First-principles data

1. C at the Rh(111)/TiN(001) coincidence interface, Γ = 1/1.00 atoms/nm², 16:11 interface supercell, twisted by 4.3°, TiN lattice strained 2.4% and -0.8%: PBEsol (remark: not checked against measurements; an idealized interface, with no sites tried inside the TiN) segregation energy at the most stable site, relative to an interstitial site in bulk Rh (negative = favorable segregation) -0.69 eV
2. B at the Σ9 (221)[1-10] symmetric tilt grain boundary in fcc Rh, substituting for Rh 0.1 Å from the boundary plane, one solute atom per 0.87 nm²: r²SCAN (remark: this method missed its lab check) impurity segregation energy, bulk Rh interstitial site as zero (negative = exothermic segregation) 0.06 eV